First-principles data

formula; system; method; remark; hydrogen binding energy (positive when bound, relative to the free atom) for a charge-conserving reaction at q = +1 [eV]
an O vacancy with added H near the interface of amorphous SiO2 on amorphous InGaZnO4 (model 2); 0.5 Å into the amorphous InGaZnO4 from interface 2; HISS; "one site in one model; not checked against measurements"; 4.22